DFT results

We ran HSE06+SOC on CuGeSiP3 [Cm, No. 8] and found that its σ/τ (undoped, best-conducting axis, 300 K) is 0.0051 ×10¹⁸ per Ω m s, its σ/τ (undoped, best-conducting axis, 600 K) is 0.58 ×10¹⁸ per Ω m s, its σ/τ (undoped, best-conducting axis, 900 K) is 3.5 ×10¹⁸ per Ω m s, its undoped σ/τ along the second-best conducting axis at 300 K is 0.0012 ×10¹⁸ per Ω m s, its undoped σ/τ along the second-best conducting axis at 600 K is 0.12 ×10¹⁸ per Ω m s and its undoped σ/τ along the second-best conducting axis at 900 K is 0.72 ×10¹⁸ per Ω m s.
When Hg2CdTeSe2 [Cmc2_1, No. 36] is calculated with HSE06+SOC, the intrinsic electrical conductivity in the c direction divided by the relaxation time at 300 K is 0.0044 ×10¹⁸ per Ω m s, the intrinsic electrical conductivity in the c direction divided by the relaxation time at 600 K is 0.19 ×10¹⁸ per Ω m s and the intrinsic electrical conductivity in the c direction divided by the relaxation time at 900 K is 0.76 ×10¹⁸ per Ω m s.
We ran r²SCAN+SOC on BaCa2BiAs [P4mm, No. 99] and found that its undoped electrical conductivity over relaxation time along the a axis at 900 K is 0.0020 ×10¹⁸ per Ω m s and its intrinsic electrical conductivity in the c direction divided by the relaxation time at 900 K is 0.0010 ×10¹⁸ per Ω m s.
We ran r²SCAN+SOC on Y2GeNbN5 [Cmc2_1, No. 36] (remark: The undoped crystal's own electrons and holes change the coefficient by 10 μV/K or more up to 10¹⁸ per cm³ at 600 K and up to 10¹⁹ at 900 K, and the second set's often at heavier doping and lower temperature too. Those values, of which some even have their sign reversed, hang on the gap, and on giving electrons and holes the same relaxation time. r2SCAN usually makes a gap too narrow. HSE06 gives these bands a gap of 1.09 eV) and found that its intrinsic electrical conductivity in the c direction divided by the relaxation time at 300 K is 1.3e-05 ×10¹⁸ per Ω m s, its intrinsic electrical conductivity in the c direction divided by the relaxation time at 600 K is 0.011 ×10¹⁸ per Ω m s and its intrinsic electrical conductivity in the c direction divided by the relaxation time at 900 K is 0.14 ×10¹⁸ per Ω m s.